crystal; symmetry; functional; atomic volume [Å³/atom]
tetragonal Mn₂PtAg; #123; r2SCAN meta-GGA; 15.5
orthorhombic Cu₂Zn₃Ga₂; #72; r2SCAN meta-GGA; 14.1